At the DFT (PBEsol) level, a neutral Pd vacancy (next to 8 Pt and 4 Ru) in RuPt4Pd3 in I4/mmm (32-atom cell, from the pure elements) shows a defect formation enthalpy ΔH_f of 1.13 eV.
At the MS-B86bl level, a (110) film of PtAu3 (about 8 Å thick ({100} on the underlying cubic axes)) shows an electron work function of 5.20 eV.
At the DFT (r2SCAN) level, the (100) surface of CsLiCdTe2 in I-4m2 (6.9 Å film) shows a calculated band gap E_g of 1.63 eV.
At the DFT (LDA) level, a (10-10)-oriented surface of BiCs2F6 in P-3m1 (11.2 Å thick film) (remark: doubtful: the average over energy may be far from the value at the Fermi level itself, and can even change the other way) shows a density of states within about 0.2 eV of the Fermi energy of 0.556 states/eV per atom.